First-principles data

Within RPBE, H diffusion along the (20-21)[1-210] symmetric tilt grain boundary in hcp Ru (remark: the same calculation in r2SCAN missed its lab check) is found to have a substitutional H energy relative to the most stable H site there of 1.50 eV and an interstitial H energy relative to the most stable H site there of 0.00 eV.